Q: What does GFN1-xTB (tight binding) give for ordered Ga<sub>1.5</sub>Al<sub>0.5</sub>O<sub>3</sub> (Cm) (uniaxial strain ∥ [010]: +1%)?
A: The strain energy per atom is 0.584 meV/atom and the uniaxial normal stress (compression negative) is 1.694 GPa.

Q: What does DFT-LDA give for In2AlSb3 (I-4m2)?
A: The mean atomic volume is 31.4 Å³ per atom.

Task: estimate the optB86b-vdW result for Pt<sub>3</sub>Cd<sub>3</sub>Ga<sub>2</sub> (Pmm2).
Answer: mean atomic volume 18.1 Å³ per atom

Task: estimate the r²SCAN result for Ti<sub>3</sub>IrSi<sub>4</sub> (Pm) ((001) biaxial strain, ε = +0.8%).
Answer: longest Ir–X distance (X = first-shell neighbor) 2.672 Å and ε<sub>⊥</sub> (normal to the (001) plane) -0.927 %